Computed values

r²SCAN run on baddeleyite-type hafnium oxide, ruthenium interstitial defect (Ru_i), charge 0, atom: Hf with 7 O at 2.13 to 2.26 Å and 1 Ru at 2.46 Å, 2.5 Å from the defect finished: Hf Bader charge q (ground state) = 2.50 e, Δq_Bader(Hf) relative to the pristine bulk = -0.15 e